Computed values

We ran DFT-r2SCAN on In₂LaMg₄ in P4₂/mnm and found that its optical reflectivity R at 450 nm is 60 %, its optical reflectivity R at 550 nm is 62 %, its optical reflectivity R at 633 nm is 66 % and its optical reflectivity R at 650 nm is 67 %. When AlFe₂Ir₂Ti₂Zn in P-4m2 is calculated with DFT-r2SCAN, the plasma frequency ωp is 2.45 eV, the root mean square (RMS) electron velocity on the Fermi surface is 3.56 ×10⁵ m/s, the electrical resistivity times electron MFP is 32.3 ×10⁻¹⁶ Ω m², the minimum plasma frequency is 1.34 eV, the maximum plasma energy ħω_p is 2.85 eV and the resistivity–mean free path product along the best axis is 25.2 ×10⁻¹⁶ Ω m².